Simulation summary

1. SrCuBi (P6̄m2, #187), Sn dopant on a Bi site, 1 in 8: HSE (remark: doubtful) density of states within about 0.4 eV of the Fermi energy 0.176 states/eV per atom
2. Sn₃Si₅CGe₇ (Cm, #8), neutral Ge vacancy (site 1 of 7), 48-atom cell: LDA density of states within about 0.4 eV of the Fermi energy 0.159 states/eV per atom
3. Cu4AlInS6 (Cm): BEEF-vdW density of states within about 0.4 eV of the Fermi energy 0.541 states/eV per atom
4. VSbRh₆ (P4/mmm, #123): OFR2 density of states within about 0.4 eV of the Fermi energy 0.719 states/eV per atom
5. FeNiAl₂ (P4/mmm, #123), Cu dopant on a Ni site, 1 in 8: HSE density of states within about 0.4 eV of the Fermi energy 0.215 states/eV per atom
6. NbPt3 (I4/mmm), neutral Pt vacancy (site 1 of 2), 36-atom cell: HSE density of states within about 0.4 eV of the Fermi energy 0.368 states/eV per atom
7. Pt2Si (I4/mmm), Ag substituting for Si, 1 in 8: r²SCAN density of states within about 0.4 eV of the Fermi energy 0.264 states/eV per atom
8. 3R-tantalum(IV) selenide (R3m, #160), In dopant on a Ta site, 25% In: r2SCAN+D3(BJ) density of states within about 0.4 eV of the Fermi energy 0.256 states/eV per atom